DFT results

When an ordered alloy with magnesium at a site fraction x = 1/16 on the tungsten sublattice of tungsten [Im-3m] (neutral W15Mg cell of symmetry Pm-3m, in tension along [100], other stresses relaxed) is calculated with PBEsol (remark: not checked against measurements; earlier instabilities weren't tested), the theoretical tensile strength, taken at the first true-stress peak is 26.0 GPa, the engineering tensile strain at peak stress is 15 % and the change in ideal tensile strength relative to the pure host is -13.0 %. When substitutional Mn at the Σ5(310)[001] symmetric tilt grain boundary in fcc Cu (one Mn atom per 0.20 nm² of boundary, pulled along its normal at 0 K with the lateral lattice held, 40-site bicrystal 3.6 Å across at its narrowest with boundaries 12 Å apart) is calculated with r2SCAN (remark: not checked against measurements; usually a few % past an instability), the theoretical tensile strength (peak normal stress) is 19.0 GPa. We ran r2SCAN on an ordered alloy with palladium at a site fraction x = 1/16 on the ruthenium sublattice of ruthenium [P63/mmc] (neutral Ru15Pd cell of symmetry P-6m2, in tension along [0001], other stresses relaxed) (remark: not checked against measurements; run without spin, though a magnetic state lies lower at the highest stress; earlier instabilities weren't tested; the pure host has one before its peak) and found that its theoretical tensile strength, taken at the first true-stress peak is 35.7 GPa, its engineering tensile strain at peak stress is 12.5 % and its change in ideal tensile strength relative to the pure host is -21.5 %. We ran PBEsol on gallium(III) oxide [R-3c] (corundum-type structure, in tension along [0001], other stresses relaxed) (remark: the same calculation in r2SCAN missed its lab check; in r2SCAN an instability sets in before the peak) and found that its theoretical tensile strength, taken at the first true-stress peak is 46.6 GPa.